DFT results

- Cl₆CoNi (P3̄1m, no. 162): rev-vdW-DF2 (remark: doubtful: the average over energy may be far from the value at the Fermi level itself, and can even change the other way) density of electronic states g(E) within roughly 0.2 eV on either side of the Fermi level 0.488 states/eV per atom
- PtGe2 (Pnnm): TPSS computed energy band gap 0.0 eV; vs expt.: band gap 0 eV (metallic, no gap)
- C₄Ti₂VZr (C2/m, no. 12), -2.4% (001) biaxial strain: PBEsol energy difference ΔE with respect to the unstrained lattice 23.14 meV per atom, average of the two in-plane principal stresses (tension taken as positive) -15.32 GPa
- InIrRh₆ (P4/mmm, no. 123), -1.5% uniaxial strain parallel to [001]: PBEsol mean atomic volume 14 Å^3/atom
- VGaO2 (R-3m): r²SCAN mean atomic volume 11 Å^3/atom
- LaRuSi₂ (Cmcm, no. 63), in the unit cell of LaFeSi₂: HISS computed energy band gap 0.0 eV
- Mg₂O₈Ru₃ (C2/m, no. 12): MACE-MPA-0 (machine-learned potential) lowest ω_opt(Γ) (< 0 if imaginary) 97.76 cm-1
- PtTaF6 (C2/m), -3.6% biaxial strain in the (100) plane: LDA density of electronic states g(E) within roughly 0.2 eV on either side of the Fermi level 0.469 states/eV per atom, energy difference ΔE with respect to the unstrained lattice 6.940 meV per atom, average of the two in-plane principal stresses (tension taken as positive) -2.105 GPa